CuHg₂BS₄(100) surface (I4̄, no. 82), 13.6 Å film by r2SCAN => surface formation energy 0.61 J m-2
half-Heusler HoPdBi by HSE06 => mean density of states in a window of roughly ±0.2 eV centred on E_F 1.788 states/eV per atom, degree of spin polarisation around E_F -81.60 %, largest local magnetic moment (spin contribution) 3.448 μ_B
BaPtZn (P63/mmc) by sX-LDA => mean density of states in a window of roughly ±0.4 eV centred on E_F 0.366 states/eV per atom
Sc5SiS5 (C2/m), (100) surface, 5.5 Å film by BEEF-vdW => work function φ 4.19 eV
CoPt₃(100) surface (I4/mmm, no. 139), 7.6 Å film by PBEsol => work function φ 5.47 eV
disodium tungstate (R3̄, no. 148) by evGW@r2SCAN (remark: doubtful: the k-mesh, or the interpolation on it, may be too coarse) => calculated band gap 7.73 eV
Sr₂Sn₂Bi, slab cut parallel to the (110) plane, about 9 Å thick (on the ordered crystal's own axes) by TM => work function φ 3.12 eV
SrCaCu₂As₂ (P3̄m1, no. 164), neutral vacant Cu site (Va_{Cu}), 24-atom cell by PBEsol => mean density of states in a window of roughly ±0.4 eV centred on E_F 0.156 states/eV per atom
Sc3NiZn2 (P4/mmm), (110) surface, 6.8 Å film by r2SCAN => mean density of states in a window of roughly ±0.2 eV centred on E_F 0.940 states/eV per atom
ScNiZn4 (Pmma), Hf substituting for Sc, 1 in 4 by PBEsol => energy of substitution 0.45 eV
rhombohedral perovskite lanthanum aluminum oxide, Nb substitutional on Al (Nb_{Al}), 1 in 8 by HSE06 => calculated largest eigenvalue gap in the neighborhood of the Fermi level 3.630 eV, calculated E_gap (HOMO-LUMO) 1.460 eV, total magnetization of the cell 2 μ_B, largest local magnetic moment (spin contribution) 1.339 μ_B [experimental value: undoped LaAlO3 (perovskite, R-3c): band gap 5.6 eV]
CrPdAu₂ (P4/mmm, no. 123) by PBEsol+DMFT => calculated band gap 0.00 eV
ordered Ta₀.₇₅Nb₀.₂₅W₂ (P3m1, no. 156), Mn substitutional on Ta (Mn_{Ta}) (next to 3 Nb and 5 W), 1 in 12 by r2SCAN => energy of substitution 0.88 eV
La6Ir2PtNi (R3) by r2SCAN+SOC => mean density of states in a window of roughly ±0.4 eV centred on E_F 0.749 states/eV per atom
Co2AuCu3Sn6 (P312), Ni substituting for Co (next to 2 Cu and 6 Sn), 1 in 6 by LDA (remark: doubtful: it includes the strain energy of another functional's geometry) => energy of substitution -0.23 eV
Ag₂Cu₃(100) surface (P4/mmm, no. 123), 6.9 Å film by r2SCAN => mean density of states in a window of roughly ±0.2 eV centred on E_F 0.287 states/eV per atom
Hf₅ZrTi₂N₄ (P1, no. 1), neutral Hf-on-Ti antisite defect (Hf_{Ti}), 36-atom cell, from the pure elements by r2SCAN => defect formation energy 0.18 eV
Rh3NiAl4 (P4/mmm), neutral Al-on-Ni antisite, 32-atom cell, from the pure elements by PBEsol => defect formation energy 1.65 eV
yttrium(III) bromide (R3̄, no. 148), ultrathin sheet, 1 layer by HSE06+D3(BJ) => EA 3.04 eV
La₃NiIr₂Zn₃ (P6̄2m, no. 189) by PBEsol => mean density of states in a window of roughly ±0.4 eV centred on E_F 0.574 states/eV per atom, energy relative to the composition-weighted average of LaIrZn and LaNiZn in their P6̄2m forms -15.96 meV/atom
Hf₂VS₃Se₃ (Cm, no. 8), ultrathin sheet, 2 layers by HSE12s => calculated band gap 0.00 eV
Na3TaTe4 (R3m) by PBEsol => volume 30.8 A^3/atom
niobium digermanide (P3₂12, no. 153), Bi substitutional on Ge (Bi_{Ge}), 1 in 18 by LDA (remark: doubtful: it includes the strain energy of another functional's geometry) => energy of substitution 1.88 eV
Y₂IrPt₃Al₄ (P4̄m2, no. 115), La substitutional on Y (La_{Y}), 1 in 8 by PBEsol => mean density of states in a window of roughly ±0.4 eV centred on E_F 0.550 states/eV per atom